Calculated properties

| Compound | Space group | Method | Calculated least direct gap [eV] | Calculated band gap with spin-orbit coupling [eV] | Calculated least direct gap with spin-orbit coupling [eV] |
|---|---|---|---|---|---|
| LiHfSbS₄ | Imma | HSE06 hybrid DFT | 1.30 | 1.25 | 1.29 |
| PbNbVO₆ | P3 | HSE06 hybrid DFT | 3.22 | 2.88 | 3.11 |